| Crystal | Symmetry | Case | Method | Result |
|---|---|---|---|---|
| VMo2Si6 | C222 | (201) surface | r2SCAN meta-GGA | work function 4.48 eV |
| ScW2Mo | F-43m | - | r2SCAN meta-GGA | volume 16.5 Å³ per atom |
| tetragonal SrNaSiTe | #81 | - | r2SCAN+rVV10 | density 3.44 g/cm³; energy above competing phases 173 meV/atom; cohesive energy 3.51 eV/atom |
| rhombohedral SnHfN₂ | #166 | - | r2SCAN meta-GGA | energy of formation -0.87 eV per atom |